First-principles data

Li4NiHg2Sn (R3m), Co_Ni center, 1/4 substitution by GGA-PBEsol => a 4.453 Å, cell length c 22.45 Å, average distance from the dopant site to its 8 nearest neighbors 2.658 Å, per-atom volume change ΔV/V0 -0.119 %